At the DFT (PBEsol) level, CoRe3 (space group P6_3/mmc) shows a formation energy of -0.08 eV/atom.

According to DFT (PBEsol), mercury(II) metavanadate (space group Amm2) has a formation energy of -1.78 eV/atom.

At the DFT-LDA level, Ga4SnSb2Se (space group I-42m) (remark: doubtful: it includes the strain energy of another functional's geometry) shows a formation energy of -0.16 eV/atom.

At the MACE-MPA-0 (machine-learned potential) level, Ge2NbTa2 (space group P4/mbm) shows a formation energy of -0.33 eV/atom.

According to r2SCAN meta-GGA, Fe2MnSn3 (space group Cmmm) has a formation energy of 0.01 eV/atom.

At the HSE06 hybrid DFT level, ordered TaW0.8Mo0.2 (space group P4/mmm) shows a formation energy of -0.12 eV/atom.

At the RPA@r2SCAN level, Pt3TiV4 (space group Cmmm) shows a formation energy of -0.49 eV/atom.

At the TM level, Ba3SrZn3Br14 (space group P31m) (remark: doubtful: it includes the strain energy of another functional's geometry) shows a formation energy of -1.83 eV/atom.

At the TPSS level, PtS8Sn2Ta (space group P2/m) (remark: doubtful: it includes the strain energy of another functional's geometry) shows a formation energy of -0.47 eV/atom.

According to MACE-MPA-0 (machine-learned potential), CrRh4 (space group I4/m) has a formation energy of -0.06 eV/atom.

According to r2SCAN meta-GGA, AsSe3Sn2Te (space group C2) has a formation energy of -0.20 eV/atom.

At the DFT (PBEsol) level, AgTe2Zn (space group Aem2) shows a formation energy of -0.12 eV/atom.

At the DFT (PBEsol) level, PtSbSr (space group P6_3/mmc) shows a formation energy of -0.92 eV/atom.

According to DFT (PBEsol), As2CuRb5 (space group R-3m) has a formation energy of -0.28 eV/atom.

At the r2SCAN meta-GGA level, V2MoTiN4 (space group P-6m2) shows a formation energy of -1.14 eV/atom.

At the DFT (PBEsol) level, Cs2HKO8S2 (space group C2/m) shows a formation energy of -1.82 eV/atom.